First-principles data

formula & symmetry & system & method & remark & surface energy per unit area [J/m^2] \\
\hline
AlCu(10$\bar{1}$1) & R$\bar{3}$m, #166 & d$_{slab}$ = 4.8 Å & PBE & - & 0.98 \\
Cu2O & Pn-3m & (111) surface, 9.8 Å film & LDA & doubtful: it includes the strain energy of another functional's geometry & 1.08 \\
GeSi$_{2}$N$_{4}$(001) & P2$_{1}$/m, #11 & d$_{slab}$ = 13.6 Å & CHGNet 0.3.0+D3(BJ) (machine-learned potential) & - & 1.98 \\
AlN & Fm-3m & (110) surface, 15.7 Å film & SevenNet-l3i5 (machine-learned potential) & - & 3.01 \\
CdZn$_{4}$Se$_{5}$(100) & I$\bar{4}$m2, #119 & d$_{slab}$ = 6.0 Å & LDA & - & 0.53 \\
BaSrNF(11$\bar{2}$0) & R3m, #160 & d$_{slab}$ = 5.8 Å & PBE+D4 & doubtful: it includes the strain energy of another functional's geometry & 0.91 \\
karrooite (MgTi$_{2}$O$_{5}$) & Cmcm, #63 & (001) slab, d$_{slab}$ = 15.0 Å & PBEsol+U & doubtful: it includes the strain energy of another functional's geometry & 1.54 \\
Si2N2O & Cmc21 & (010) surface, 5.5 Å film & LDA & doubtful: it includes the strain energy of another functional's geometry & 2.33 \\